Computed values

SOGGA run on Cs2K2ZnBi2 (space group R-3m, #166) finished: bulk modulus = 11 GPa